First-principles data

solid MgNb2(C2H6O)2(OEt)12 (C2H6O has SMILES CCO), molecular crystal, P1̄, 1 formula unit per primitive cell, disordered crystal approximated by an ordered cell | rev-vdW-DF2 | lowest optical phonon frequency at q = 0 27 cm^-1